Task: estimate the transition-state theory on HSE06-D3(BJ)//r2SCAN+rVV10 result for the reaction O-V(NEtMe)3* → O-VH(NEtMe)2* + MeN=CHMe (β-hydride elimination; following O-H* + V(NEtMe)4 → O-V(NEtMe)3* + HNEtMe; the grafted V is bonded to one O of the surface) on α-cristobalite SiO2(101) with 4.9 single Si-OH groups per nm² (periodic surface cell, 1.63 nm²) (remark: not checked against measurements; the products lie above the transition state).
Answer: log10 of the rate constant in s⁻¹ at 100 °C -12.5, log10 of the rate constant in s⁻¹ at 200 °C -7.2, log10 of the rate constant in s⁻¹ at 300 °C -3.8 and log10 of the rate constant in s⁻¹ at 400 °C -1.4